First-principles data

Crystal  System  Functional  Remark  Lattice thermal conductivity at 300 K (with only the defect's force-constant change) [W/(m K)]
3C-CSi  gadolinium dopant on a carbon site (Gd<sub>C</sub>), defect charge +3, Gd in a relaxed off-site position, scattering by free carriers excluded, 1e20 defects per cm³  PBEsol (partly with r2SCAN force constants) + T-matrix and Boltzmann transport  the same calculation in r2SCAN missed its lab check on dopants that give free carriers; the defect's scattering is probably a little low; may not be converged in the phonon mesh; from a small supercell, whose images affect the defect strongly  175